DFT results

With strained cells' levels (r2SCAN, without spin-orbit coupling), we obtain for GeSbTe (P3m1) (temperature: 300, bands: hse06, carriers: electrons, doping: 19) a deformation potential constant E1 for electrons of 3.5 eV.

With strained cells' levels (r2SCAN, without spin-orbit coupling), we obtain for Ba4PdAs2 (I-42d) (temperature: 600, bands: hse06, carriers: electrons, doping: 19) a deformation potential constant E1 for electrons of 2.3 eV.

Calculations on ordered Mg₀.₅Cd₀.₅SnO₃ (R3) (temperature: 300, bands: hse06, carriers: electrons, doping: 19) with strained cells' levels (r2SCAN, without spin-orbit coupling) yield a deformation potential constant E1 for electrons of 5.3 eV.

Calculations on PbCu2O2 (C2/c) (temperature: 900, bands: hse06, carriers: electrons, doping: 19) with strained cells' levels (r2SCAN, without spin-orbit coupling) yield a deformation potential constant E1 for electrons of 1.9 eV.

Calculations on CsAu (Fm3̄m) (temperature: 600, bands: hse06, carriers: electrons, doping: 19) with strained cells' levels (r2SCAN, without spin-orbit coupling) yield a deformation potential constant E1 for electrons of 0.6 eV.

With strained cells' levels (r2SCAN, without spin-orbit coupling), we obtain for HgW₂Se₄ (P3̄m1) (temperature: 600, bands: hse06, carriers: electrons, doping: 19) a deformation potential constant E1 for electrons of 1.9 eV.

With strained cells' levels (r2SCAN, without spin-orbit coupling), we obtain for Ra2AuP (Fm-3m) (temperature: 600, bands: hse06, carriers: electrons, doping: 19) a deformation potential constant E1 for electrons of 3.4 eV.

Calculations on Cu₂AgSnP₇ (P2₁) with strained cells' levels (r2SCAN, without spin-orbit coupling) yield a deformation potential constant E1 for electrons of 2.3 eV.

With strained cells' levels (r2SCAN, without spin-orbit coupling), we obtain for ordered Hg₀.₁₂₅Cd₀.₈₇₅S₂ (R3̄) (temperature: 900, bands: hse06, carriers: electrons, doping: 19) a deformation potential constant E1 for electrons of 3.6 eV.

With strained cells' levels (r2SCAN, without spin-orbit coupling), we obtain for Cu₂HgSiTeS₃ (Cm) a deformation potential constant E1 for electrons of 4.2 eV.

Calculations on Cd₄BeSe₅ (I4̄) with strained cells' levels (r2SCAN, without spin-orbit coupling) yield a deformation potential constant E1 for electrons of 4.4 eV.

Calculations on Cd₄BeTe₅ (I4̄) with strained cells' levels (r2SCAN, without spin-orbit coupling) yield a deformation potential constant E1 for electrons of 5.5 eV.

Calculations on Si₂Te₃ (C2/m) (temperature: 900, bands: hse06, carriers: electrons, doping: 19) with strained cells' levels (r2SCAN, without spin-orbit coupling) yield a deformation potential constant E1 for electrons of 0.8 eV.

Calculations on CdSb2Br2 (R-3m) (temperature: 900, bands: hse06, carriers: electrons, doping: 19) with strained cells' levels (r2SCAN, without spin-orbit coupling) yield a deformation potential constant E1 for electrons of 3.2 eV.

With strained cells' levels (r2SCAN, without spin-orbit coupling), we obtain for Sn2GeTe3 (P3m1) (temperature: 600, bands: hse06, carriers: electrons, doping: 19) a deformation potential constant E1 for electrons of 3.0 eV.

Calculations on FeAs₂ (Pnnm) with strained cells' levels (r2SCAN, without spin-orbit coupling) yield a deformation potential constant E1 for electrons of 1.6 eV.